DFT results

[r2SCAN+U] tetragonal copper thorium oxide (Cu2ThO4) (I41/a): calculated band gap = 1.8 eV
[HSE06] orthorhombic barium silver oxide (Ba2AgO3) (Cmcm): calculated band gap = 2.0 eV
[HSE06] trigonal lanthanum gallium tin oxide (La3Ga5SnO14) (P321): calculated band gap = 5.2 eV; vs experiment: band gap = 4.6 eV (langasite family)
[r2SCAN] cubic manganese vanadium nitride (Mn3VN4) (Pm-3m): calculated band gap = 0.0 eV
[vdW-DF3-opt2] rhombohedral Ca3Sb2Br6 (R-3m): calculated band gap = 1.5 eV
[HSE06] tetragonal Cs2WNBr5 (I4mm): calculated band gap = 2.1 eV
[HSE06] trigonal CrRu12Ge10As (P3): calculated band gap = 0.4 eV
[r2SCAN] orthorhombic Pt-Cu-Al compound Pt3CuAl (Cmcm): calculated band gap = 0.0 eV
[HSE06] AgCuAl2O4 (R-3m): calculated band gap = 2.4 eV
[HSE06] orthorhombic beryllium thorium nitride (Be4ThN4) (Cmmm): calculated band gap = 2.3 eV
[HSE06] orthorhombic In6Al6SbAs11 (P2221): calculated band gap = 1.4 eV
[HSE06] SbO2F (C2/c): calculated band gap = 3.3 eV
[HSE06] orthorhombic potassium palladium telluride (K2PdTe2) (Immm): calculated band gap = 0.9 eV
[HSE06] K8Mg8IrBi7 (P4mm): calculated band gap = 0.8 eV
[HSE06] TlBa2NbO6 (Fm-3m): calculated band gap = 3.7 eV
[r2SCAN] tetragonal manganese rhodium telluride (Mn4Rh3Te4) (I-42m): calculated band gap = 0.0 eV